r2SCAN with independent particles and HSE06's gap, at 589 nm gives CaLu₂O₄ (Fd-3m) (gap: HSE06, wavelength: 589, thickness: 500) a refractive index at 589 nm (for photon energies below the direct gap) of 1.89 and a refractive-index anisotropy Δn at 589 nm (when below the direct energy gap) of 0.000.
r2SCAN+rVV10 with independent particles and HSE06's gap, at 589 nm predicts that BaSrS4 (C2) (gap: HSE06, wavelength: 589, thickness: 500) has a refractive index at 589 nm (for photon energies below the direct gap) of 2.31 and a refractive-index anisotropy Δn at 589 nm (when below the direct energy gap) of 0.513.
r2SCAN+rVV10 with independent particles and HSE06's gap, at 589 nm gives K₂P₂S₆ (Immm) (gap: HSE06, wavelength: 589, thickness: 500) a refractive index at 589 nm (for photon energies below the direct gap) of 2.21 and a refractive-index anisotropy Δn at 589 nm (when below the direct energy gap) of 0.259.
r2SCAN+U with independent particles and HSE06's gap, at 589 nm predicts that KCoO2 (I-42d) (gap: HSE06, wavelength: 589, thickness: 500) has a refractive index at 589 nm (for photon energies below the direct gap) of 2.12 and a refractive-index anisotropy Δn at 589 nm (when below the direct energy gap) of 0.073.
PBE with independent particles and HSE06's gap, at 589 nm gives TmAgTe₂ (P3m1) (gap: HSE06, wavelength: 589, thickness: 500) (remark: 4f levels left out) a refractive index at 589 nm (for photon energies below the direct gap) of 3.43 and a refractive-index anisotropy Δn at 589 nm (when below the direct energy gap) of 0.090.
r2SCAN with independent particles and G0W0's gap, at 589 nm gives Ba₂AlH₇ (C2/c) (gap: G0W0, wavelength: 589, thickness: 500) a refractive index at 589 nm (for photon energies below the direct gap) of 1.92 and a refractive-index anisotropy Δn at 589 nm (when below the direct energy gap) of 0.033.
r2SCAN with independent particles and HSE06's gap, at 589 nm gives BaAlF5 (P212121) (gap: HSE06, wavelength: 589, thickness: 500) a refractive index at 589 nm (for photon energies below the direct gap) of 1.48 and a refractive-index anisotropy Δn at 589 nm (when below the direct energy gap) of 0.009.
r2SCAN with independent particles and HSE06's gap, at 589 nm gives HfTa2O6F2 (Cm) (gap: HSE06, wavelength: 589, thickness: 500) a refractive index at 589 nm (for photon energies below the direct gap) of 2.02 and a refractive-index anisotropy Δn at 589 nm (when below the direct energy gap) of 0.112.
r2SCAN with independent particles and HSE06's gap, at 589 nm gives HfO2 (Pca21) (gap: HSE06, wavelength: 589, thickness: 500) a refractive index at 589 nm (for photon energies below the direct gap) of 2.12 and a refractive-index anisotropy Δn at 589 nm (when below the direct energy gap) of 0.049.
r2SCAN with independent particles and HSE06's gap, at 589 nm gives La2Se3 (P-3m1) (gap: HSE06, wavelength: 589, thickness: 500) a refractive index at 589 nm (for photon energies below the direct gap) of 2.88 and a refractive-index anisotropy Δn at 589 nm (when below the direct energy gap) of 0.040.
r2SCAN+rVV10 with independent particles and HSE06's gap, at 589 nm gives Mg₂CoH₅ (I4mm) (gap: HSE06, wavelength: 589, thickness: 500) a refractive index at 589 nm (for photon energies below the direct gap) of 2.68 and a refractive-index anisotropy Δn at 589 nm (when below the direct energy gap) of 0.499.
r2SCAN+rVV10 with independent particles and HSE06's gap, at 589 nm gives pyrargyrite Ag3SbS3 (R3c) (gap: HSE06, wavelength: 589, thickness: 500) a refractive index at 589 nm (for photon energies below the direct gap) of 3.27 and a refractive-index anisotropy Δn at 589 nm (when below the direct energy gap) of 0.213.
r2SCAN with independent particles and HSE06's gap, at 589 nm gives LiAlSeBr₂ (C222₁) (gap: HSE06, wavelength: 589, thickness: 500) a refractive index at 589 nm (for photon energies below the direct gap) of 1.91 and a refractive-index anisotropy Δn at 589 nm (when below the direct energy gap) of 0.007.
r2SCAN with independent particles and G0W0's gap, at 589 nm predicts that BaSi6ON8 (Pnnm) (gap: G0W0, wavelength: 589, thickness: 500) has a refractive index at 589 nm (for photon energies below the direct gap) of 1.92 and a refractive-index anisotropy Δn at 589 nm (when below the direct energy gap) of 0.018.
r2SCAN with independent particles and HSE06's gap, at 589 nm predicts that Cs2TlScF6 (I4/m) (gap: HSE06, wavelength: 589, thickness: 500) has a refractive index at 589 nm (for photon energies below the direct gap) of 1.63 and a refractive-index anisotropy Δn at 589 nm (when below the direct energy gap) of 0.001.
r2SCAN with independent particles and HSE06's gap, at 589 nm predicts that MgCdSi₂P₄ (Pc) (gap: HSE06, wavelength: 589, thickness: 500) has a refractive index at 589 nm (for photon energies below the direct gap) of 3.17 and a refractive-index anisotropy Δn at 589 nm (when below the direct energy gap) of 0.048.
r2SCAN with independent particles and HSE06's gap, at 589 nm gives wurtzite MgS (P63mc) (gap: HSE06, wavelength: 589, thickness: 500) a refractive index at 589 nm (for photon energies below the direct gap) of 2.02 and a refractive-index anisotropy Δn at 589 nm (when below the direct energy gap) of 0.017.
r2SCAN with independent particles and HSE06's gap, at 589 nm gives NaLuS₂ (R-3m) (gap: HSE06, wavelength: 589, thickness: 500) a refractive index at 589 nm (for photon energies below the direct gap) of 2.31 and a refractive-index anisotropy Δn at 589 nm (when below the direct energy gap) of 0.136.
r2SCAN with independent particles and HSE06's gap, at 589 nm gives Hg₂PtI₆ (P-1) (gap: HSE06, wavelength: 589, thickness: 500) a refractive index at 589 nm (for photon energies below the direct gap) of 2.89 and a refractive-index anisotropy Δn at 589 nm (when below the direct energy gap) of 0.430.